[r2SCAN] SrAuP in P-6m2: mean atomic volume = 23.1 Å³ per atom